DFT results

Compound & Symmetry & System & Method & Remark & Result \\
\hline
hexagonal Co$_{3}$Ni & P$\bar{6}$m2, hexagonal & - & PBEsol+DMFT & - & largest local d moment surviving at long times in the paramagnet 0.751 Bohr magnetons; maximum instantaneous local moment of a d shell 1.607 Bohr magnetons; quasiparticle mass enhancement 1/Z 2.086 \\
cubic ZrNbMn$_{2}$ & Fm$\bar{3}$m, cubic & (110)-oriented surface, slab thickness = 8.7 Å & PBEsol+DMFT & - & largest local d moment surviving at long times in the paramagnet 2.560 Bohr magnetons; maximum instantaneous local moment of a d shell 3.039 Bohr magnetons \\
AgCu3Al12 & Fmmm & Fe substituting for Cu (next to 4 Ag and 8 Al), 1 in 6 & PBEsol+DMFT & - & largest local d moment surviving at long times in the paramagnet 0.788 Bohr magnetons; maximum instantaneous local moment of a d shell 1.860 Bohr magnetons \\
tetragonal Fe$_{6}$CoPt & I4/mmm, tetragonal & - & PBEsol+DMFT & - & largest local d moment surviving at long times in the paramagnet 2.277 Bohr magnetons; maximum instantaneous local moment of a d shell 2.598 Bohr magnetons \\
cubic RhCo$_{7}$ & Fm$\bar{3}$m, cubic & Pt substitutional on Rh, 1/4 substitution & PBEsol+DMFT & - & largest local d moment surviving at long times in the paramagnet 1.016 Bohr magnetons; maximum instantaneous local moment of a d shell 1.708 Bohr magnetons \\
Fe$_{3}$Ga & - & (10$\bar{1}$0) slab, film thickness ~13 Å & PBEsol+DMFT & - & largest local d moment surviving at long times in the paramagnet 2.124 Bohr magnetons; maximum instantaneous local moment of a d shell 2.511 Bohr magnetons \\
monoclinic Cu$_{2}$Al$_{2}$SSe$_{3}$ & C2, monoclinic & Co substitutional on Cu, x_Co = 25% & PBEsol+DMFT & - & largest local d moment surviving at long times in the paramagnet 1.923 Bohr magnetons; maximum instantaneous local moment of a d shell 1.981 Bohr magnetons \\
tetragonal Co$_{2}$Cu$_{2}$Al & I4/mmm, tetragonal & (001)-oriented surface, slab thickness = 7.1 Å & PBEsol+DMFT & - & largest local d moment surviving at long times in the paramagnet 0.546 Bohr magnetons; maximum instantaneous local moment of a d shell 1.430 Bohr magnetons; quasiparticle mass enhancement 1/Z 1.833 \\
monoclinic V$_{2}$Al$_{3}$ & C2/m, monoclinic & - & PBEsol+DMFT & - & largest local d moment surviving at long times in the paramagnet 0.158 Bohr magnetons; maximum instantaneous local moment of a d shell 1.898 Bohr magnetons; quasiparticle mass enhancement 1/Z 1.273 \\
tetragonal RuNi$_{8}$ & I4/mmm, tetragonal & (110)-oriented surface, slab thickness = 10.5 Å & PBEsol+DMFT & - & largest local d moment surviving at long times in the paramagnet 0.445 Bohr magnetons; maximum instantaneous local moment of a d shell 1.576 Bohr magnetons; quasiparticle mass enhancement 1/Z 2.110 \\
Fe3Co2 & P4/mmm & (110) surface, 4.0 Å film & PBEsol+DMFT & - & largest local d moment surviving at long times in the paramagnet 2.607 Bohr magnetons; maximum instantaneous local moment of a d shell 2.800 Bohr magnetons \\
trigonal Hf$_{3}$FeCo$_{2}$ & P$\bar{3}$m1, trigonal & - & PBEsol+DMFT & - & largest local d moment surviving at long times in the paramagnet 0.618 Bohr magnetons; maximum instantaneous local moment of a d shell 1.718 Bohr magnetons \\
CoNi$_{2}$Al$_{2}$ & - & (001) slab, ca. 7 Å thick, in the ordered crystal's own setting, outermost Ni sites occupied by Ag & PBEsol+DMFT & - & largest local d moment surviving at long times in the paramagnet 0.249 Bohr magnetons; maximum instantaneous local moment of a d shell 1.323 Bohr magnetons; quasiparticle mass enhancement 1/Z 1.392 \\
orthorhombic ZrPdGe & Cmc2$_{1}$, orthorhombic & - & PBEsol+DMFT & - & largest local d moment surviving at long times in the paramagnet 0.000 Bohr magnetons; maximum instantaneous local moment of a d shell 0.809 Bohr magnetons; quasiparticle mass enhancement 1/Z 1.010 \\
monoclinic Y$_{2}$FeC$_{2}$ & C2/m, monoclinic & - & PBEsol+DMFT & - & largest local d moment surviving at long times in the paramagnet 0.720 Bohr magnetons; maximum instantaneous local moment of a d shell 1.881 Bohr magnetons \\
tetragonal TaMoN & P4/nmm, tetragonal & (110)-oriented surface, slab thickness = 4.3 Å & PBEsol+DMFT & - & largest local d moment surviving at long times in the paramagnet 0.104 Bohr magnetons; maximum instantaneous local moment of a d shell 1.754 Bohr magnetons; quasiparticle mass enhancement 1/Z 1.058 \\
tetragonal Ba$_{2}$TiRuO$_{6}$ & I4/mmm, tetragonal & - & PBEsol+DMFT & - & largest local d moment surviving at long times in the paramagnet 1.571 Bohr magnetons; maximum instantaneous local moment of a d shell 2.001 Bohr magnetons \\
rhombohedral TiCo$_{3}$ & R$\bar{3}$m, rhombohedral & (0001)-oriented surface, slab thickness = 6.1 Å & PBEsol+DMFT & - & largest local d moment surviving at long times in the paramagnet 0.557 Bohr magnetons; maximum instantaneous local moment of a d shell 1.630 Bohr magnetons; quasiparticle mass enhancement 1/Z 1.855 \\
orthorhombic RhCoCuAl$_{3}$ & Amm2, orthorhombic & (010)-oriented surface, slab thickness = 8.3 Å & PBEsol+DMFT & - & largest local d moment surviving at long times in the paramagnet 0.243 Bohr magnetons; maximum instantaneous local moment of a d shell 1.373 Bohr magnetons; quasiparticle mass enhancement 1/Z 1.282 \\
tetragonal CuMnTe$_{2}$ & P$\bar{4}$m2, tetragonal & - & PBEsol+DMFT & - & largest local d moment surviving at long times in the paramagnet 4.108 Bohr magnetons; maximum instantaneous local moment of a d shell 4.191 Bohr magnetons \\
monoclinic Ca$_{2}$RuAg$_{3}$O$_{6}$ & C2/m, monoclinic & Cd substitutional on Ag (3-fold site), 1/9 substitution & PBEsol+DMFT & not the ground state & largest local d moment surviving at long times in the paramagnet 2.443 Bohr magnetons; maximum instantaneous local moment of a d shell 2.740 Bohr magnetons \\
trigonal Sn$_{2}$NiF$_{6}$ & P$\bar{3}$, trigonal & - & PBEsol+DMFT & - & largest local d moment surviving at long times in the paramagnet 1.931 Bohr magnetons; maximum instantaneous local moment of a d shell 1.949 Bohr magnetons \\
tetragonal Ru$_{4}$FeIr$_{4}$ & I4/mmm, tetragonal & (101)-oriented surface, slab thickness = 6.8 Å & PBEsol+DMFT & - & largest local d moment surviving at long times in the paramagnet 1.902 Bohr magnetons; maximum instantaneous local moment of a d shell 2.461 Bohr magnetons; quasiparticle mass enhancement 1/Z 1.904 \\
trigonal LiSr$_{3}$Ru$_{2}$O$_{9}$ & P$\bar{3}$, trigonal & - & PBEsol+DMFT & - & largest local d moment surviving at long times in the paramagnet 1.258 Bohr magnetons; maximum instantaneous local moment of a d shell 2.037 Bohr magnetons \\
cubic Y$_{2}$FeGa$_{6}$ & Fm$\bar{3}$m, cubic & (111)-oriented surface, slab thickness = 9.9 Å & PBEsol+DMFT & - & largest local d moment surviving at long times in the paramagnet 1.324 Bohr magnetons; maximum instantaneous local moment of a d shell 2.058 Bohr magnetons; quasiparticle mass enhancement 1/Z 2.038 \\
D019 Ti3In & P63/mmc & (10-10) surface, 5.1 Å film & PBEsol+DMFT & - & largest local d moment surviving at long times in the paramagnet 0.407 Bohr magnetons; maximum instantaneous local moment of a d shell 1.750 Bohr magnetons; quasiparticle mass enhancement 1/Z 1.285 \\
YFe6Si6 & P6/mmm & - & PBEsol+DMFT & - & largest local d moment surviving at long times in the paramagnet 0.918 Bohr magnetons; maximum instantaneous local moment of a d shell 1.902 Bohr magnetons; quasiparticle mass enhancement 1/Z 2.274 \\
tetragonal Ni$_{3}$Au & I4/mmm, tetragonal & Li substitutional on Ni (site 1 of 2), x_Li = 6.67% & PBEsol+DMFT & - & largest local d moment surviving at long times in the paramagnet 0.374 Bohr magnetons; maximum instantaneous local moment of a d shell 1.024 Bohr magnetons \\
Ag2CdSiS4 & Pmn21 & Co substituting for Cd, 1 in 4 & PBEsol+DMFT & - & largest local d moment surviving at long times in the paramagnet 2.842 Bohr magnetons; maximum instantaneous local moment of a d shell 2.878 Bohr magnetons \\
cubic MnFe$_{3}$Te$_{4}$ & P$\bar{4}$3m, cubic & - & PBEsol+DMFT & not the ground state & largest local d moment surviving at long times in the paramagnet 2.736 Bohr magnetons; maximum instantaneous local moment of a d shell 3.126 Bohr magnetons \\
trigonal Pd$_{2}$AgSn$_{2}$ & P$\bar{3}$m1, trigonal & (10$\bar{1}$0)-oriented surface, slab thickness = 3.9 Å & PBEsol+DMFT & - & largest local d moment surviving at long times in the paramagnet 0.016 Bohr magnetons; maximum instantaneous local moment of a d shell 0.641 Bohr magnetons; quasiparticle mass enhancement 1/Z 1.010 \\
trigonal ScPdGe & P31m, trigonal & As substitutional on Ge (next to 6 Pd and 3 Sc), 1/9 substitution & PBEsol+DMFT & - & largest local d moment surviving at long times in the paramagnet 0.031 Bohr magnetons; maximum instantaneous local moment of a d shell 0.773 Bohr magnetons \\